Computed values

compound	space group	system	functional	smallest boron–boron separation at maximum stress between atoms that were neighbours at zero strain [Å]	length of the longest original B–B bond at the stress maximum [Å]	shortest Hf–B bond length at peak stress among bonds present in the unstrained crystal [Å]	maximum Hf–B bond length at peak stress (bonds as defined in the unstrained crystal) [Å]
HfB2	P6/mmm	AlB2-type structure, in shear on (10-10) along [-12-10], other stresses relaxed	DFT-r2SCAN	1.66	2.21	2.44	2.61